DFT results

Formula  Symmetry  Method  Total (electronic + ionic) dielectric constant
GaH₅Rb₂  No. 107  r2SCAN  5.8